Calculated properties

Mo(C$_{6}$H$_{6}$)$_{2}$* → Mo(C$_{6}$H$_{6}$)* + C$_{6}$H$_{6}$* on Mo(321) was studied in rev-vdW-DF2 (remark: close to its periodic image, so may depend on the cell's size; the barrier may be too low, as DFT didn't follow the whole path; DFT didn't follow the whole path; an earlier saddle may be higher), where its TS Mo···C distance (bond cleavage) equals 3.69 Å, its magnitude of the TS imaginary frequency with the slab atoms held fixed equals 57 1/cm, its q$_{Bader}$(ads) at the TS equals -1.99 e and its ZPE(TS) − ZPE(reactant state) equals 0.02 eV.